DFT results

Formula & System & Method & Remark & Result \\
\hline
amorphous In-Ga-Zn oxide (In:Ga:Zn = 10:1:1) & metal with a share of the trapped electrons at interstitial H (charge -1; with two electrons trapped on metals) & DFT (r2SCAN) & such values missed their lab check, which had only other elements; a learned potential made the glass; most sites may ionize in a larger cell; some sites aren't minima in HSE06; most sites include a lasting rearrangement of the glass; most sites are probably less stable than at charge +1 & 43-site mean of the magnitude of C_Q = eQV_zz/h for In-115 where the atom in question is In 236 MHz; minimum magnitude of the ¹¹⁵In quadrupolar coupling constant C_Q over 43 In sites 87 MHz; largest absolute ¹¹⁵In quadrupole coupling constant C_Q among 43 sites where the atom is In 517 MHz; ¹¹⁵In C_Q magnitude std. dev. (1σ, 43 In sites) 93 MHz; ¹¹⁵In NMR quadrupolar coupling magnitude abs(C_Q), averaged over the 9 sites with 3 In–O bonds each 265 MHz; ¹¹⁵In NMR quadrupolar coupling magnitude abs(C_Q), averaged over the 27 sites with 4 In–O bonds each 238 MHz \\
amorphous InGaZnO4 of low density (5.53 g/cm³) & metal with a share of the trapped electrons at an O vacancy holding one H (charge -1; with two electrons trapped on metals) & DFT (r2SCAN) & such values missed their lab check, which had only other elements; a learned potential made the glass; some sites may ionize in a larger cell; some sites aren't minima in HSE06; some sites include a lasting rearrangement of the glass; most sites are probably less stable than at charge +1 & 32-site mean of the magnitude of C_Q = eQV_zz/h for In-115 where the atom in question is In 320 MHz; minimum magnitude of the ¹¹⁵In quadrupolar coupling constant C_Q over 32 In sites 141 MHz; largest absolute ¹¹⁵In quadrupole coupling constant C_Q among 32 sites where the atom is In 567 MHz; ¹¹⁵In C_Q magnitude std. dev. (1σ, 32 In sites) 113 MHz; ¹¹⁵In NMR quadrupolar coupling magnitude abs(C_Q), averaged over the 12 sites with 3 In–O bonds each 357 MHz; ¹¹⁵In NMR quadrupolar coupling magnitude abs(C_Q), averaged over the 13 sites with 4 In–O bonds each 283 MHz \\